Calculated properties

ωB97M-V//ωB97X-D3(BJ) gives the product complex of the gas-phase ligand exchange Ti(N(CH3)2)2Cl2 + Al(CH3)3 → Ti(N(CH3)2)(CH3)Cl2 + Al(N(CH3)2)(CH3)2 (singlet) (remark: not checked against measurements) a relative enthalpy at 298 K (vs. separated reactants) of -108.0 kJ/mol.

r2SCAN-D4//ωB97X-D3(BJ) gives the reactant complex of the gas-phase oxidative addition CuCp + CH3OH → CuH(CH3O)Cp (in the singlet electronic state) (remark: not checked against measurements) a relative enthalpy at 298 K (vs. separated reactants) of -105.6 kJ/mol.